Computed values

[transition-state theory on optB88-vdW//r²SCAN+rVV10] methylated amorphous SiO2 (a model of SiOCH), with 2.8 Si-CH3 and 1.4 OH per nm², reaction OH* + nPrCOOH → C4H7O2* + H2O (nPrCOOH = butanoic acid), 1.45 nm² cell, gas at 10 Pa (remark: r2SCAN+rVV10 missed its lab check on sticking probabilities; one patch of a glass that a learned potential made; the slab may have a lower form): activation energy for reaction out of the adsorbed state from the Arrhenius equation at 250 °C = 0.79 eV, log10 of the rate constant from the adsorbed state in s⁻¹ at 250 °C = 4.5, log10 of the reverse rate constant in s⁻¹ at 250 °C = 8.1, log10 γ (γ = reaction probability per collision) at 250 °C = -3.6
[HSE06 ΔSCF on r²SCAN geometries] 4H-SiC, complex formed by a C interstitial and substitutional As on the Si site (C(i)–As(Si)), 4H polytype, charge -1, on the Si site with 4 C at 1.89 to 1.90 Å, atom: As with 4 C at 1.74 to 1.94 Å, part of the defect (remark: such values missed their lab check): As 3d binding energy minus that of arsenic substituting for silicon in charge state +1 = -1.94 eV
[PW6B95-D3(BJ)//ωB97X-D3(BJ)] the gas-phase reaction Si(CH3)3(N(CH3)2) + C6H5OH → Si(CH3)3(OC6H5) + HN(CH3)2, second reactant: a molecular model of a phenolic hydroxyl; surface modeled: an oxidised carbon mask, or a resist (remark: not checked against measurements; part of the path wasn't followed, so the barrier may be higher): enthalpy of activation at 298 K (singlet pathway, from separated reactants) = 46.8 kJ mol⁻¹
[RPBE ΔSCF on r²SCAN+rVV10 geometries] uncovered (111) face of rhodium, surface Rh atom (bonded to 9 Rh, and to Cl of the adsorbate; 0.1 Å above the adsorbate-free surface's top heavy atom; one of 3 alike) beside intact adsorbed BCl3, adsorbed at an areal density of 1.01/nm² (remark: its lab check passed, but had no case like this; at best metastable, as a reacted form is lower): E_B(Rh 3d5/2) (E_F = 0, calibrated to one experimental line) = 306.85 eV, Rh 3d5/2 binding energy shift relative to the substrate peak = -0.37 eV
[RPBE//rev-vdW-DF2] CH2C adsorbed on N/Ti-terminated TiN(100) (remark: the same calculation in rev-vdW-DF2 missed its lab check): formation energy relative to CH4(g) and H2(g) = 3.97 eV
[scalar-relativistic PBE0] single gas-phase pair of neutral O and Sr atoms, most stable electronic state found, E = 0 for the dissociated atoms (remark: not checked against measurements): pair potential V(r) at r = 1.6 Å = -2.654 eV
[r²SCAN with HSE06 band edges] GaAl7N8 in Cm, P on N's site, an ordered alloy, on the 2a site with 3 Al + 1 Ga neighbours at a mean 1.91 Å, with the pure elements as reservoirs (remark: not checked against measurements): ΔH_f (E_F = E_VBM + E_g/2) = 4.23 eV, most stable charge state with the Fermi level at midgap = 0.00 e
[HISS] H_O (one H on an O site) in amorphous In-Ga-Zn oxide with In:Ga:Zn = 3:1:2 (remark: a learned potential made the glass; not checked against measurements; leaves out sites that trap nothing; some of its traps are shallow in r2SCAN, and may ionise in a larger cell): standard deviation of the (+1/-1) charge transition level over sites = 0.34 eV, standard deviation among sites of the charge-state transition level (+1/-1), after any energetically downhill hop in either charge state = 0.28 eV
[rev-vdW-DF2] elementary step CH3N(CH2)NH2* + * → CH3N(CH)NH2* + H* on Ni(111) (remark: not checked against measurements): Δ_rE for separately adsorbed species = -0.13 eV
[HSE06] GaSb, interstitial Zn atom (Zn(i)) (remark: an unsure finite-size correction; a lower state may be missing; this method missed its lab check on levels): 0–0 transition energy for hole capture starting from charge state 0 = 0.44 eV, structural relaxation energy after a defect of charge 0 captures a hole = 0.06 eV, photoluminescence peak energy for radiative recombination of a valence-band hole with the defect in charge state 0 = 0.39 eV, spectral width of the emission at T = 300 K (h⁺ capture, initial q = 0) = 0.13 eV
[vdW-DF2] AlCl3 adsorbed on θ-TaN(0001), with a full layer of NH in the places of the next N, coverage 1.12 per nm², intact (remark: not checked against measurements; an idealized termination; a bond of the surface opens): E(adsorbate/surface) − E(surface) − ½E(Al2Cl6) = -0.94 eV
[ωB97M-V//ωB97X-D3(BJ)] gas-phase dissociative ionization e⁻ + ZrMeF3 → ZrF3 + CH3⁺ + 2 e⁻ (remark: not checked against measurements): thermodynamic threshold (T = 0 K) = 12.91 eV